First-principles data

Cd2PI [P3m1], +1% uniaxial deformation along [11-20] / MACE-MPA-0 (machine-learned potential) / lowest zone-centre optic mode frequency (negative when imaginary) 30.12 cm⁻¹
ordered BaZr0.5Ti0.5O3 [Fm-3m], +1% uniaxial deformation along [110] / DFT-PBEsol / lowest zone-centre optic mode frequency (negative when imaginary) 100.1 cm⁻¹
C-type Sc2O3 / DFT-PBEsol / lowest zone-centre optic mode frequency (negative when imaginary) 158.8 cm⁻¹
Y2Sc2AlN5 [R3m] / SevenNet-l3i5 (machine-learned potential) / lowest zone-centre optic mode frequency (negative when imaginary) 97.51 cm⁻¹
wurtzite InP [P6_3mc] / DFT-PBEsol / lowest zone-centre optic mode frequency (negative when imaginary) 51.42 cm⁻¹
fluorite-type SiO2 / DFT-PBE / lowest zone-centre optic mode frequency (negative when imaginary) 245.1 cm⁻¹ / ⟨ε∞⟩ 4.460; vs measured: SiO2 (α-quartz, P3121): electronic permittivity = 2.4
PbZnTe2 [P3m1] / optB88-vdW / lowest zone-centre optic mode frequency (negative when imaginary) 40.90 cm⁻¹
Sc2AlN3 [I4/mmm] / PET-OMat-S+D3(BJ) (machine-learned potential) / lowest zone-centre optic mode frequency (negative when imaginary) 120.2 cm⁻¹
RuNiGe4 [R-3m] / SevenNet-l3i5 (machine-learned potential) / lowest zone-centre optic mode frequency (negative when imaginary) 27.37 cm⁻¹
Hg2ZnS3 [P3m1], cell parameters taken from Cd2ZnS3 / DFT-PBE / lowest zone-centre optic mode frequency (negative when imaginary) 19.92 cm⁻¹
RhCu3 [Cmmm], (001) plane strained biaxially by +1.5% / PET-OMAD-S (machine-learned potential) / lowest zone-centre optic mode frequency (negative when imaginary) 81.27 cm⁻¹
Mo4AlCP2 [P-3m1] / SevenNet-0 (machine-learned potential) / lowest zone-centre optic mode frequency (negative when imaginary) 64.13 cm⁻¹